DFT results

Q: What does PBEsol on HSE06 geometries give for B$_{\mathrm{Si}}$–B$_{\mathrm{C}}$ in zinc blende silicon carbide (3C polytype, charge +1, spin 1/2, about Cs symmetry, nucleus: C with 4 Si at 1.88 to 1.90 Å, 3.09 Å from the atom with the most spin, mean of 2 alike) (remark: probably depends on the cell's size)?
A: The A$_{iso}$(¹³C) is 5.50 MHz, the anisotropic ¹³C HFC A$_{aniso}$ (A∥ = A$_{iso}$ + 2A_aniso) is 6.08 MHz and the spin density integrated over the atom's Voronoi cell is 0.057 electrons.

Task: estimate the hybrid DFT (HSE06) result for Ag$_{\mathrm{C}}$ in diamond (carbon) (charge -2, spin 1/2, about Cs symmetry, nucleus: C with 3 C at 1.47 to 1.49 Å and 1 Ag at 1.90 Å, 3.05 Å from the atom with the most spin, mean of 2 alike).
Answer: A$_{iso}$(¹³C) 6.57 MHz, anisotropic ¹³C HFC A$_{aniso}$ (A∥ = A$_{iso}$ + 2A_aniso) 8.69 MHz, spin density integrated over the atom's Voronoi cell 0.066 electrons, atomic s spin population ρ$_s$ (PAW sphere) 0.002 electrons and p contribution to the site's PAW-sphere spin magnetisation 0.043 electrons